PW91 predicts that the (10-10) surface plane of Sc2YN3 in #164 (t_film = 5.6 Å) has a density of states within about 0.2 eV of the Fermi level of 0.401 states/eV per atom.
DFT-PBEsol predicts that a neutral vacant Al site (Va_Al) in a sheet of AlSb (36-atom host supercell) has a height between the outermost atoms of 6.183 Å, a mean outward shift of the defect site's first shell of neighbours of -0.185 Å and a largest shift of a host atom of 0.273 Å.